ZrNiPdZn (F-43m) by r²SCAN -> interband ε2 (0.5 eV) 93, interband ε2 (0.75 eV) 67, interband ε2 (1 eV) 18, interband ε2 (1.25 eV) 8.5, interband ε2 (1.5 eV) 6.8, interband ε2 (2 eV) 12
MgTaTi2 (P4/mmm, no. 123) by r²SCAN -> interband ε2 (0.5 eV) 70, interband ε2 (0.75 eV) 46, interband ε2 (1 eV) 27, interband ε2 (1.25 eV) 28, interband ε2 (1.5 eV) 26, interband ε2 (2 eV) 21
GaRh5Y6 (Immm, no. 71) by r²SCAN -> interband ε2 (0.5 eV) 83, interband ε2 (0.75 eV) 35, interband ε2 (1 eV) 25, interband ε2 (1.25 eV) 21, interband ε2 (1.5 eV) 14, interband ε2 (2 eV) 8.0
PRhZr (Pnma, no. 62) by r²SCAN -> interband ε2 (0.5 eV) 30, interband ε2 (0.75 eV) 23, interband ε2 (1 eV) 19, interband ε2 (1.25 eV) 27, interband ε2 (1.5 eV) 32, interband ε2 (2 eV) 26
Rh2MnSi (Fm-3m) by r²SCAN -> interband ε2 (3 eV) 13, interband ε2 (5 eV) 10
CoCu2Ga (P4/mmm, no. 123) by r²SCAN -> interband ε2 (3 eV) 12, interband ε2 (5 eV) 8.2
GaS4Y6 (Cmcm, no. 63) by r²SCAN -> interband ε2 (3 eV) 5.2, interband ε2 (5 eV) 4.2
HfMoTiZn (P4mm, no. 99) by r²SCAN -> interband ε2 (3 eV) 24, interband ε2 (5 eV) 10
Pd5RhSc4 (C2/m, no. 12) by r²SCAN -> interband ε2 (0.5 eV) 94, interband ε2 (0.75 eV) 46, interband ε2 (1 eV) 33, interband ε2 (1.25 eV) 25, interband ε2 (1.5 eV) 21, interband ε2 (2 eV) 16
Rh3Cu (C2/m) by r²SCAN -> interband ε2 (0.5 eV) 180, interband ε2 (0.75 eV) 135, interband ε2 (1 eV) 105, interband ε2 (1.25 eV) 74, interband ε2 (1.5 eV) 49, interband ε2 (2 eV) 28
GaMg5 (P-6m2, no. 187) by r²SCAN -> interband ε2 (3 eV) 3.6, interband ε2 (5 eV) 0.80
NbNiRuZn (F-43m) by r²SCAN -> interband ε2 (0.5 eV) 57, interband ε2 (0.75 eV) 18, interband ε2 (1 eV) 17, interband ε2 (1.25 eV) 21, interband ε2 (1.5 eV) 32, interband ε2 (2 eV) 28